First-principles data

hexagonal AgCe₅Sn₃ in P6₃/mcm, No. 193 was studied in r2SCAN, where its average volume of cerium atoms by Bader partitioning equals 24.7 Å^3, its average volume of silver atoms by Bader partitioning equals 27.0 Å^3 and its average volume of tin atoms by Bader partitioning equals 38.8 Å^3. Within r2SCAN, hexagonal HfSrZn₄ in P6/mmm, No. 191 is found to have an average volume of strontium atoms by Bader partitioning of 21.1 Å^3, an average volume of hafnium atoms by Bader partitioning of 15.8 Å^3 and an average volume of zinc atoms by Bader partitioning of 21.4 Å^3. Within r2SCAN, tetragonal K₂LiO₄Sb in I-4, No. 82 is found to have an average volume of potassium atoms by Bader partitioning of 19.4 Å^3, an average volume of lithium atoms by Bader partitioning of 3.2 Å^3, an average volume of antimony atoms by Bader partitioning of 13.0 Å^3 and an average volume of oxygen atoms by Bader partitioning of 18.7 Å^3. AgMn3Cr8S16 in R3m was studied in r2SCAN, where its average volume of silver atoms by Bader partitioning equals 20.6 Å^3, its average volume of manganese atoms by Bader partitioning equals 13.9 Å^3, its average volume of chromium atoms by Bader partitioning equals 9.8 Å^3 and its average volume of sulfur atoms by Bader partitioning equals 23.7 Å^3.